Computed values

Crystal & Case & Theory & Remark & Thermodynamically stable charge state with EF at the valence band maximum of amorphous InGaZn4O7 [e] \\
\hline
O vacancy with added N near the amorphous Al2O3/amorphous InGaZn4O7 interface & z = 2.2 Å into amorphous InGaZn4O7, with z = 0 at interface 1 & HISS & one site in one model; shallow levels aren't counted; the defect moves or rebonds away from this site; includes a wider rearrangement of the stack; a more oxidized form may be more stable & 5 \\